First-principles data

formula	space group	theory	result
Al$_5$Sb$_2$P$_2$As	C2	DFT (PBE)	density ρ 3.458 g/cm^3; average nearest-neighbor distance ⟨d$_{NN}$⟩ 2.463 Å; a 13.01 Å; lattice parameter b 5.834 Å; lattice parameter c 9.206 Å; conventional unit cell angle β 134.9 deg
GeSi5	Imm2	HSE06@PBE	calculated E$_g$ 1.13 eV